a van der Waals stack of two oppositely oriented SnS2 monolayers in the AbC AcB arrangement (sites lettered from the bottom, anions in capitals) was studied in HSE06 on r²SCAN+rVV10 geometries (remark: not checked against measurements), where its V_top − V_bottom (mean electrostatic potential at each layer's atoms) equals 5.0 mV. Within r²SCAN-D4//ωB97X-D3(BJ), the gas-phase dissociative ionization e⁻ + CrO2HEt → CrO2Et + H⁺ + 2 e⁻ (remark: not checked against measurements; the double hybrid and the other functionals disagree) is found to have a thermochemical onset at 0 K of 15.94 eV. Within r²SCAN-D4//ωB97X-D3(BJ), the product complex of the gas-phase ligand exchange Pt(acac)2 + AlH(CH3)2 → PtH(acac) + Al(acac)(CH3)2 (singlet; acac: acetylacetonate) (remark: not checked against measurements) is found to have a H − H(separated reactants) at 298 K of -280.7 kJ mol⁻¹. A P_Si center in beta-silicon nitride (charge -2, spin 1/2, about C1 symmetry, nucleus: N with 2 Si at 1.73 Å and 1 P at 1.76 Å, 1.76 Å from the atom with the most spin) was studied in r²SCAN on HSE06 geometries (remark: this charge is never the stable one), where its CQ(¹⁴N) equals -2.90 MHz and its ∫(ρ↑ − ρ↓) dV over the atom's Voronoi cell equals 0.058 electrons.